Formula; Case; Method; Remark; W(attacked)–O(leaving) distance [angstrom]; Distance from the molecule-derived F to the attacked W site [angstrom]; Separation of the migrating hydrogen from the molecule-derived fluorine [angstrom]; Distance between the leaving O and the transferred H [angstrom]
amorphous-phase WO3; reaction W-O + HF → W-F + H-O of one molecule with one W-O bond, at one 1.71 Å bond picked for a low transition state, with the attacked W bonded to 5 O, and the leaving O to 1 W, with the molecule beside it, before it reacts; r2SCAN+rVV10; "a learned potential made the glass; its cells are open ones, with large voids"; 1.74; 2.50; 0.95; 1.94